Computed values

Q: What does optB88-vdW give for Mg3Zn3S2Se2Te2 in No. 5 (remark: doubtful: it includes the strain energy of another functional's geometry)?
A: The mixing enthalpy with respect to Imm2 Mg3SSeTe and Imm2 Zn3SSeTe is -16.21 meV per atom.